We ran the study of adsorption in HSE06 (starting from r²SCAN's structures) on the (20-1) surface of AgAuTe (C2/m) and found that its O adsorption energy (HSE06) is 2.45 eV, its S adsorption energy (HSE06) is 0.79 eV and its ΔΔE_ads(O − S) from HSE06 hybrid DFT is 1.666 eV.